Task: estimate the LAK with a full core hole on r²SCAN geometries result for an O atom (neighbours Ga at 1.86 Å (which has 4 O), Ga at 1.91 Å (5 O), Zn at 2.00 Å (4 O)) in amorphous InGaZnO4 (cooled at 3 K/ps) (defect-free, quenched sample 3, 1 eV broadening, energy scale calibrated to ZnO's measured peak) (remark: not checked against measurements; a learned potential made the glass).
Answer: absolute height of the 1st of 3 peaks in the oxygen K-edge absorption spectrum 1.45 Mb, σ_abs at O K-edge peak 2 of 3 0.63 Mb and peak absorption cross section σ_peak at the oxygen K edge (3rd peak out of 3) 0.61 Mb

Task: estimate the optB88-vdW//rev-vdW-DF2 result for the decomposition of surface-bound AlHF₂ to surface-bound AlHF and fluorine adatom on Mo(110) (remark: this method puts whole depositions too far uphill; a bond is so stretched that an adsorbate may be little more than its pieces).
Answer: energy change of the surface reaction, each species adsorbed on its own 0.50 eV